DFT results

Q: What does DFT-r2SCAN give for cubic LiBa (Pm-3m)?
A: The total magnetic moment per atom is 0.00 μ_B/atom.

Task: estimate the r2SCAN+U result for monoclinic YCrAc$_2$O$_6$ (P2$_1$/c).
Answer: total magnetic moment per atom 0.00 μ_B/atom

Q: What does DFT-HSE06 give for trigonal Mg$_2$CdAs$_2$ (P3m1)?
A: The calculated band gap is 0.94 eV.

Q: What does DFT-PBE give for cubic HfSi (hafnium monosilicide) (Pm-3m)?
A: The total magnetic moment per atom is 0.00 μ_B/atom.